Relaxed structures from a DFT study of S on O's site in Al2O3 (R-3c)

They can include metastable forms, forms that only their symmetry keeps from distorting, and reference structures, such as a clean host or a free molecule. Many lattices were held, and may come from another functional. Learned potentials proposed many of the starting structures, and made any amorphous part.

A supercell with the defect (32 Al, 47 O and 1 S atoms), relaxed in r2SCAN:
80
Lattice="4.7596 8.2438 0 9.5191 0 0 4.7596 -2.7479 -8.6642" pbc="T T T"
Al 16.546 3.879 -8.54
Al 9.501 0.013 -8.422
Al 14.266 -0.027 -8.409
Al 11.914 4.12 -8.427
O 10.402 -1.343 -7.594
O 7.879 -0.108 -7.574
O 12.621 -0.062 -7.568
O 10.252 1.479 -7.58
O 15.001 1.471 -7.583
O 8.067 2.664 -7.617
O 12.813 2.74 -7.588
O 14.958 3.966 -7.612
S 17.45 5.501 -7.581
O 12.645 5.607 -7.579
O 5.745 -1.353 -7.549
O 10.319 3.963 -7.545
Al 14.309 5.495 -6.752
Al 7.135 1.36 -6.735
Al 11.898 1.397 -6.739
Al 9.786 5.472 -6.621
Al 7.214 -1.331 -6.252
Al 9.529 2.732 -6.252
Al 14.28 2.744 -6.263
Al 11.903 -1.293 -6.161
O 8.817 -1.472 -5.403
O 6.432 0.127 -5.407
O 11.164 0.147 -5.385
O 8.604 1.377 -5.408
O 13.364 1.381 -5.404
O 11.187 2.638 -5.407
O 6.426 2.651 -5.436
O 13.565 4.232 -5.422
O 11.07 5.525 -5.369
O 15.722 5.521 -5.374
O 4.075 -1.467 -5.345
O 8.864 4.212 -5.349
Al 4.78 0.017 -4.561
Al 7.155 4.133 -4.586
Al 11.931 4.111 -4.559
Al 9.518 0.016 -4.547
Al 7.143 1.392 -4.098
Al 11.9 1.379 -4.083
Al 14.285 5.501 -4.09
Al 9.513 5.5 -4.043
O 8.062 0.011 -3.258
O 5.487 1.273 -3.264
O 7.859 2.869 -3.256
O 5.678 4.122 -3.255
O 12.631 5.372 -3.254
O 3.294 0.007 -3.233
O 10.25 1.266 -3.242
O 12.629 2.857 -3.248
O 10.45 4.113 -3.242
O 7.858 5.389 -3.239
O 10.248 6.982 -3.248
O 15.005 6.994 -3.241
Al 11.899 6.878 -2.454
Al 9.513 2.746 -2.407
Al 4.756 2.75 -2.414
Al 7.123 6.876 -2.399
Al 4.736 -0.009 -1.936
Al 9.503 -0.008 -1.911
Al 7.127 4.132 -1.95
Al 11.894 4.089 -1.937
O 6.373 -0.14 -1.151
O 1.632 -0.117 -1.061
O 4.023 1.483 -1.092
O 8.777 1.511 -1.123
O 10.972 2.735 -1.075
O 6.191 2.772 -1.112
O 4.023 3.997 -1.09
O 8.766 3.994 -1.094
O 11.1 5.542 -1.128
O 6.406 5.604 -1.089
O 13.34 6.796 -1.148
O 8.575 6.86 -1.09
Al 7.068 1.412 -0.336
Al 2.384 1.372 -0.234
Al 4.77 5.481 -0.245
Al 9.446 5.454 -0.245

A supercell with the defect (32 Al, 47 O and 1 S atoms), relaxed in HSE06:
80
Lattice="4.7596 8.2438 0 9.5191 0 0 4.7596 -2.7479 -8.6642" pbc="T T T"
Al 16.545 3.877 -8.538
Al 9.5 0.012 -8.42
Al 14.265 -0.027 -8.407
Al 11.915 4.12 -8.426
O 5.746 -1.353 -7.55
O 10.403 -1.343 -7.595
O 7.879 -0.108 -7.574
O 12.621 -0.063 -7.567
O 10.252 1.48 -7.58
O 15 1.471 -7.582
O 8.067 2.663 -7.615
O 12.813 2.74 -7.588
O 14.957 3.965 -7.61
S 17.448 5.503 -7.58
O 12.645 5.607 -7.579
O 10.319 3.963 -7.546
Al 14.31 5.495 -6.754
Al 7.134 1.36 -6.735
Al 11.899 1.397 -6.741
Al 9.789 5.472 -6.623
Al 7.215 -1.33 -6.251
Al 9.529 2.732 -6.251
Al 14.28 2.744 -6.261
Al 11.903 -1.292 -6.158
O 8.819 -1.471 -5.403
O 6.433 0.127 -5.407
O 11.164 0.147 -5.385
O 8.604 1.377 -5.408
O 13.364 1.381 -5.404
O 11.187 2.637 -5.407
O 6.426 2.651 -5.436
O 8.864 4.213 -5.351
O 13.565 4.233 -5.422
O 11.071 5.525 -5.37
O 15.722 5.521 -5.375
O 4.076 -1.467 -5.346
Al 4.78 0.017 -4.562
Al 7.156 4.133 -4.588
Al 11.931 4.111 -4.561
Al 9.518 0.016 -4.548
Al 7.143 1.392 -4.097
Al 11.9 1.379 -4.082
Al 14.285 5.501 -4.089
Al 9.512 5.5 -4.041
O 8.063 0.012 -3.257
O 5.487 1.272 -3.264
O 7.859 2.869 -3.256
O 5.679 4.122 -3.256
O 12.631 5.372 -3.254
O 3.294 0.007 -3.233
O 10.25 1.265 -3.242
O 12.629 2.858 -3.248
O 10.45 4.113 -3.243
O 7.858 5.389 -3.24
O 10.248 6.982 -3.248
O 15.004 6.995 -3.24
Al 11.899 6.879 -2.455
Al 9.513 2.745 -2.408
Al 4.756 2.75 -2.415
Al 7.123 6.876 -2.4
Al 4.736 -0.009 -1.935
Al 9.502 -0.008 -1.909
Al 7.127 4.132 -1.95
Al 11.894 4.089 -1.936
O 6.373 -0.141 -1.15
O 1.632 -0.117 -1.061
O 4.023 1.484 -1.093
O 8.778 1.511 -1.122
O 10.972 2.735 -1.075
O 6.191 2.772 -1.112
O 4.023 3.997 -1.09
O 8.765 3.994 -1.094
O 11.1 5.541 -1.127
O 6.406 5.605 -1.089
O 13.339 6.797 -1.145
O 8.574 6.859 -1.09
Al 7.068 1.413 -0.338
Al 2.384 1.372 -0.236
Al 4.77 5.481 -0.246
Al 9.444 5.453 -0.246

A supercell with the defect (32 Al, 47 O and 1 S atoms), relaxed in PBEsol:
80
Lattice="4.7596 8.2438 0 9.5191 0 0 4.7596 -2.7479 -8.6642" pbc="T T T"
Al 16.544 3.879 -8.542
Al 9.501 0.013 -8.421
Al 14.264 -0.029 -8.407
Al 11.915 4.121 -8.424
O 10.407 -1.342 -7.592
O 7.879 -0.108 -7.574
O 12.618 -0.066 -7.569
O 10.251 1.481 -7.58
O 14.999 1.473 -7.584
O 8.068 2.665 -7.617
O 12.813 2.74 -7.587
O 14.957 3.966 -7.612
S 17.451 5.499 -7.581
O 12.644 5.609 -7.577
O 5.746 -1.352 -7.549
O 10.317 3.962 -7.544
Al 14.312 5.495 -6.754
Al 7.133 1.361 -6.737
Al 11.897 1.396 -6.74
Al 9.787 5.474 -6.619
Al 9.527 2.732 -6.251
Al 14.279 2.744 -6.262
Al 7.215 -1.33 -6.249
Al 11.903 -1.293 -6.162
O 8.822 -1.474 -5.403
O 6.431 0.127 -5.407
O 11.163 0.15 -5.386
O 8.601 1.376 -5.408
O 13.362 1.38 -5.405
O 6.427 2.65 -5.437
O 11.186 2.637 -5.407
O 13.566 4.234 -5.422
O 11.073 5.529 -5.361
O 15.723 5.522 -5.375
O 4.077 -1.472 -5.35
O 8.867 4.213 -5.35
Al 4.779 0.016 -4.563
Al 7.157 4.134 -4.591
Al 11.931 4.109 -4.562
Al 9.517 0.016 -4.548
Al 7.143 1.392 -4.096
Al 11.899 1.378 -4.081
Al 14.285 5.5 -4.087
Al 9.515 5.499 -4.039
O 8.063 0.012 -3.257
O 5.487 1.271 -3.262
O 7.859 2.871 -3.257
O 5.68 4.122 -3.257
O 12.632 5.369 -3.253
O 3.295 0.006 -3.235
O 10.249 1.264 -3.24
O 12.629 2.857 -3.248
O 10.453 4.111 -3.244
O 7.858 5.389 -3.24
O 10.246 6.986 -3.248
O 15.003 6.996 -3.24
Al 11.899 6.876 -2.457
Al 9.513 2.745 -2.41
Al 4.757 2.751 -2.416
Al 7.123 6.877 -2.401
Al 4.737 -0.008 -1.934
Al 9.501 -0.008 -1.906
Al 7.127 4.132 -1.949
Al 11.895 4.088 -1.935
O 1.632 -0.118 -1.06
O 6.376 -0.143 -1.147
O 4.025 1.485 -1.092
O 8.777 1.511 -1.121
O 10.97 2.735 -1.074
O 6.189 2.774 -1.111
O 4.024 3.998 -1.09
O 8.766 3.99 -1.095
O 11.095 5.542 -1.136
O 6.408 5.606 -1.089
O 13.337 6.795 -1.147
O 8.575 6.861 -1.09
Al 7.069 1.412 -0.335
Al 2.384 1.372 -0.235
Al 4.771 5.483 -0.245
Al 9.444 5.453 -0.248

A supercell with the defect (32 Al, 47 O and 1 S atoms), relaxed in RPBE:
80
Lattice="4.7596 8.2438 0 9.5191 0 0 4.7596 -2.7479 -8.6642" pbc="T T T"
Al 16.544 3.882 -8.541
Al 9.502 0.013 -8.421
Al 14.264 -0.029 -8.407
Al 11.915 4.121 -8.425
O 10.404 -1.343 -7.592
O 7.881 -0.105 -7.575
O 12.621 -0.064 -7.57
O 10.253 1.477 -7.581
O 15.001 1.469 -7.584
O 8.064 2.666 -7.615
O 12.81 2.741 -7.587
O 14.959 3.97 -7.611
S 17.452 5.497 -7.581
O 12.646 5.605 -7.577
O 5.741 -1.351 -7.55
O 10.318 3.966 -7.546
Al 14.312 5.495 -6.754
Al 7.133 1.361 -6.736
Al 11.897 1.396 -6.74
Al 9.785 5.475 -6.62
Al 9.526 2.732 -6.252
Al 14.279 2.744 -6.261
Al 7.215 -1.331 -6.25
Al 11.903 -1.295 -6.164
O 4.074 -1.468 -5.352
O 8.819 -1.47 -5.403
O 6.429 0.124 -5.407
O 11.161 0.145 -5.387
O 8.605 1.376 -5.408
O 13.366 1.38 -5.405
O 11.184 2.64 -5.407
O 6.425 2.654 -5.437
O 8.863 4.21 -5.351
O 13.564 4.23 -5.422
O 11.075 5.528 -5.363
O 15.727 5.521 -5.376
Al 4.778 0.016 -4.564
Al 7.157 4.134 -4.592
Al 11.931 4.109 -4.562
Al 9.517 0.016 -4.548
Al 7.143 1.392 -4.096
Al 11.899 1.378 -4.081
Al 14.285 5.5 -4.087
Al 9.515 5.499 -4.04
O 8.059 0.012 -3.256
O 5.489 1.275 -3.262
O 7.861 2.867 -3.257
O 5.676 4.121 -3.257
O 12.634 5.373 -3.252
O 3.291 0.006 -3.235
O 10.251 1.267 -3.24
O 12.632 2.854 -3.248
O 10.448 4.112 -3.244
O 7.86 5.392 -3.241
O 10.248 6.982 -3.248
O 15.005 6.992 -3.24
Al 11.899 6.877 -2.456
Al 9.513 2.745 -2.41
Al 4.757 2.751 -2.416
Al 7.123 6.876 -2.401
Al 4.737 -0.008 -1.933
Al 9.501 -0.008 -1.906
Al 7.128 4.132 -1.949
Al 11.896 4.089 -1.935
O 1.63 -0.114 -1.06
O 6.374 -0.139 -1.145
O 4.022 1.481 -1.092
O 8.775 1.507 -1.121
O 10.975 2.735 -1.075
O 6.194 2.773 -1.11
O 4.022 4.001 -1.09
O 8.764 3.994 -1.095
O 11.094 5.54 -1.134
O 6.406 5.603 -1.089
O 13.342 6.796 -1.146
O 8.579 6.861 -1.09
Al 7.07 1.411 -0.333
Al 2.384 1.372 -0.235
Al 4.771 5.483 -0.245
Al 9.444 5.453 -0.247
